formula & space group & case & theory & remark & surface formation energy [J/m2] \\
\hline
AgAuS₂(010) slab & C2/m, monoclinic & 3.6 Å slab & HSE06 & doubtful: it includes the strain energy of another functional's geometry & 0.6 \\
EuGa₂Al₂(100) slab & I4/mmm, tetragonal & 4.2 Å slab & HSE06 & doubtful: it includes the strain energy of another functional's geometry & 1.0 \\